DFT results

compound, space group, case, method, remark, result, measured
B2O3, R-3c, "sheet, 2 layers", r²SCAN, -, electron affinity 1.7 eV, -
α-PbF2, Pnma, "(010) surface, 3.9 Å film", PBE0@PBE, -, calculated smallest direct gap 6.652 eV, "bulk PbF2 (CaF2 type, Fm-3m): band gap 5.0 eV (approximate)"
HfTiO4, C2/m, "(001) surface, 14.5 Å film", PBE, -, ionization energy 6.8 eV, -
CrMoO6, Pmc21, -, PBE+U, doubtful, mean electron mass 1.62 m_e, -
hexagonal TaWS4, "P-6m2, No. 187", "Bi_Ta, 1/4 substitution", rev-vdW-DF2, -, density of states within about 0.4 eV of the Fermi level 0.257 states/eV per atom, -
trigonal PtNi2CuAl6, "P3m1, No. 156", "Si_Al (next to 6 Ni), 1/18 substitution", LDA, doubtful: it includes the strain energy of another functional's geometry, substitution energy 0.3 eV, -
orthorhombic Si3GeSn2, "Imm2, No. 44", -, PW91, doubtful: the gap is so narrow that the bands may be inverted, mean electron mass 0.25 m_e, -
rutile TiO2, "P4_2/mnm, No. 136", "H_i^{0}, 24-atom supercell, O-rich conditions", BLYP, doubtful: it includes the strain energy of another functional's geometry, defect formation energy 0.7 eV, -
hexagonal NiFe(11-20) surface, "P-6m2, No. 187", slab thickness = 7.4 Å, PBE, -, calculated band gap 0.0 eV, -
orthorhombic Fe3CoPdNi(010) surface, "Amm2, No. 38", slab thickness = 5.3 Å, r2SCAN+rVV10, -, density of states within about 0.2 eV of the Fermi level 0.765 states/eV per atom; spin polarisation near the Fermi level -63.07 %; largest spin moment on one atom 3.191 μB, -
delta-TiH2, Fm-3m, "(111) surface, 7.7 Å film", PBE, -, surface energy 1.3 J/m2, -
SnCu, -, "(10-10) film, about 7 Å thick, with Au for the outermost Sn", optB88-vdW, -, work function 5.3 eV, -
monoclinic FeCo2Ni3(100) surface, "C2/m, No. 12", slab thickness = 8.0 Å, PBEsol, -, surface energy 2.4 J/m2, -
monoclinic Mg2CdSnO4, "Pm, No. 6", "Cu_Mg (site 1 of 2), 1/8 substitution", rev-vdW-DF2, -, lattice constant a 3.518 Å; lattice constant b 3.979 Å; lattice constant c 7.493 Å; mean distance from the doped site to its 5 nearest neighbours 2.254 Å; change in volume per atom 0.596 %, -
rhombohedral PbZnSe2, "R3m, No. 160", -, PET-MAD-S 1.6+D3(BJ) (machine-learned potential), -, elastic constant C44 5.20 GPa; Poisson's ratio (Hill average) 0.283, -
orthorhombic K3AuGe4, "Pmmn, No. 59", -, PBEsol, -, calculated smallest direct gap 0.807 eV, -